{"formula": "C₄H₁₂F₄O₂S₂Sn₂", "sg": "P-1, triclinic", "case": "pressurized to 3 GPa", "xc": "r2SCAN+D3(BJ)", "remark": "without LO-TO splitting", "top zone-centre optical mode [cm⁻¹]": 3215}
{"formula": "Sc₂Zr₃N₄", "sg": "P-3m1, trigonal", "xc": "r²SCAN", "R(589 nm) [%]": 38.69, "index of refraction n for 589 nm light": 1.595, "imaginary part of the refractive index at 589 nm": 1.916, "index of refraction n for 193 nm light": 2.241, "imaginary part of the refractive index at 193 nm": 1.637}